DFT results

formula; space group; functional; result
rock-salt hafnium carbide; -; r2SCAN; "colour CIELAB (L*) 71; colour CIELAB (a*) 1; colour CIELAB (b*) 4; colour CIELAB (C*) 4"
orthorhombic Ba1 In8 Ni2 O15; Cmc21; r2SCAN+U; "quadrupole coupling size (Ni) 5.46 MHz; highest NQR line (Ni) 3.01 MHz"